Calculated properties

HfTi2O (Cmmm), (100) surface, 11.4 Å film | r2SCAN+D3(BJ) | electronic density of states near the Fermi level (within about 0.2 eV): 0.755 states/eV per atom
MgZr2Pt (#99), (110) face, thickness t = 9.4 Å | DFT (PBEsol) | electronic density of states near the Fermi level (within about 0.2 eV): 0.838 states/eV per atom
delafossite PtCoO2 | HSE06 hybrid DFT | electronic density of states near the Fermi level (within about 0.4 eV): 0.091 states/eV per atom
Sn3Ge5Se8 (Cm) | PET-OMat-S (machine-learned potential) (remark: doubtful: it includes the strain energy of another functional's geometry) | SnSe–GeSe mixing energy (Pnma endmembers as reference): 4.612 meV atom⁻¹